DFT results

* thermal ALD of Ru on Ru(0001) from Ru(CO)5, then O2, then NH3, doses: 10 Pa for 2 s then 100 Pa for 10 s then 100 Pa for 10 s, with 5 s purges: a mean-field microkinetic model on RPBE//rev-vdW-DF2 (worse than guessing on published processes) (remark: this model missed its lab check; the model has no sink for the precursor's carbon, so any that stays limits growth; unlimited, CVD-like growth from an endless supply of gas) net Ru growth per cycle (100 °C) 770 atoms/nm², net Ru growth per cycle (200 °C) 130000 atoms/nm², net Ru growth per cycle (300 °C) 140000 atoms/nm², net Ru growth per cycle (400 °C) 130000 atoms/nm²